| compound | space group | case | method | remark | result |
|---|---|---|---|---|---|
| F-43m 3C-SiC with B impurities filling 6.25% of the Si sites (N_B = 3.0×10²¹ cm⁻³) | - | periodic array of neutral dopants, at the undoped r2SCAN lattice | r2SCAN | the same calculation in HSE06 missed its lab check | spin-orbit correction to the optical mass of the rigid-band host at equal hole concentration 0.0 % |
| quartz (SiO₂) | P3₂21 | N_O–Ga_Si complex, charge -1, spin 1/2, about C1 symmetry, nucleus: O with 2 Si at 1.60 to 1.62 Å, 2.68 Å from the atom with the most spin | HSE06 | - | net p-electron spin within the atom's projector augmented-wave sphere 0.005 electrons |